DFT results

[GGA-PBEsol] Cs2NbBr2I4 (I4/mmm): calculated E_gap = 0.00 eV